First-principles data

With AM05, we obtain for CdSiF6 (space group No. 148) a ΔEf of -2.77 eV atom⁻¹. Calculations on In5N2P2Sb (space group No. 160) with r2SCAN yield a ΔEf of 0.00 eV atom⁻¹. With r2SCAN+SOC, we obtain for Sr2Pd3CdBi4 (space group No. 115) (remark: doubtful: it includes the strain energy of another functional's geometry) a ΔEf of -0.54 eV atom⁻¹. With r2SCAN+rVV10, we obtain for SnTiSe3Te (space group No. 8) a ΔEf of -0.73 eV atom⁻¹.